Simulation summary

[harmonic transition-state theory on r2SCAN+rVV10//rev-vdW-DF2] reaction Ru(MeCp)2* → Ru(MeCp)* + (MeCp)* on Ru(0001) precovered with 7.5 CO per nm², lateral cell area: 1.59 nm² (remark: the same calculation in rev-vdW-DF2 missed its lab check on clean surfaces' barriers; any barrier to entering the layer is left out; may be too fast, as any rise to the separated fragments isn't counted): log10 of the reactive sticking coefficient at 300 °C, neglecting site blocking by the layer = -0.3
[harmonic transition-state theory on r2SCAN+rVV10//rev-vdW-DF2] reaction N2H4* → NH2NH* + H* on Mo(110) with 1.1 toluene per nm² preadsorbed, lateral cell area: 1.75 nm² (remark: the same calculation in rev-vdW-DF2 missed its lab check on clean surfaces' barriers; any barrier to entering the layer is left out): log10 of the reactive sticking coefficient at 300 °C, neglecting site blocking by the layer = 0.0